Simulation summary

With r²SCAN, we obtain for the (110) Ba11In6O3 surface (I4/mcm, #140) (terminated by Ba4In4 over In) a vacuum work function of 2.6 eV. With r²SCAN, we obtain for the (001) BaPtSi3 surface (I4mm, #107) (terminated by Pt over 2 Si) a vacuum work function of 5.0 eV. Calculations on the (101) surface of CaPt2Al2 (I4/mmm) (ending in Ca over Al) with r²SCAN yield a vacuum work function of 2.6 eV. With r²SCAN, we obtain for the (111) CuGa2S4 surface (P-42m, #111) (terminated by S over 3 S) a vacuum work function of 6.0 eV. With r²SCAN, we obtain for the (001) Pt3Ge surface (C2/m, #12) (terminated by Ge over 2 Pt) a vacuum work function of 4.9 eV. With r²SCAN, we obtain for the (10-10) SrAu5 surface (P6/mmm, #191) (terminated by half a plane of Au over SrAu) a vacuum work function of 3.9 eV. With r²SCAN, we obtain for the (110) L21-Ni2TiAl surface (terminated by Ni2TiAl over Ni2TiAl) a vacuum work function of 4.3 eV. With r²SCAN, we obtain for the (110) ZnMn2S4 surface (Fd-3m, #227) (terminated by half a plane of S over ZnMnS2) a vacuum work function of 5.8 eV. Calculations on the (11-20) surface of HgMo6S8 (R-3) (ending in S over MoS) with r²SCAN yield a vacuum work function of 5.3 eV. With r²SCAN, we obtain for the (10-11) Ba3NiIr2O9 surface (P6_3/mmc, #194) (terminated by BaO over BaO) a vacuum work function of 3.1 eV. With r²SCAN, we obtain for the (110) LaZn2 surface (Imma, #74) (terminated by Zn over La) a vacuum work function of 3.1 eV. Calculations on the (010) Sc2TaRu3 surface (Cmmm, #65) (terminated by Sc over Ru) with r²SCAN yield a vacuum work function of 4.0 eV.